Calculations on Ti3WTe8 [P-6m2] with rVV10 (remark: without LO-TO splitting) yield an ω_max(Γ) of 264 1/cm.